DFT results

Q: What does OFR2 give for cubic Pb2AlTaO6 (#225)?
A: The heat of formation is -2.3 eV per atom.

Task: estimate the DFT (LDA) result for Mn2Ge (P63/mmc) (-1% biaxial strain in the (0001) plane).
Answer: magnetic moment 1.6 μB per atom

Task: estimate the HSE06+D3 result for triclinic PdSe2Br6 (#2) (at 4 GPa).
Answer: atomic volume 26 A^3/atom

Q: What does DFT-HSE06 give for In2Al2As3P (Amm2)?
A: The computed lowest direct band-gap energy E_dir is 1.662 eV.

Task: estimate the r²SCAN0 result for rhombohedral InAlO3 (#160) (-2.4% biaxial strain in the (11-20) plane).
Answer: computed energy gap 5.1 eV

Task: estimate the DFT-PBEsol result for monoclinic W2GeSi3 (#5).
Answer: atomic volume 14 A^3/atom

Task: estimate the DFT-r2SCAN result for trigonal CdZn3Se3Te (#156) (+0.75% uniaxial strain along [11-20]).
Answer: minimum optical phonon frequency ω_min at the Γ point (imaginary modes negative) 27.67 cm-1

Q: What does rVV10 give for trigonal VHf2S3Se3 (#156) (on the lattice of VPt2S3Se3)?
A: The DOS near EF (about ±0.2 eV) is 0.333 states/eV per atom, the electron spin polarization in an energy window around EF is 62.02 % and the largest single-site spin moment (m_max) is 1.260 μB.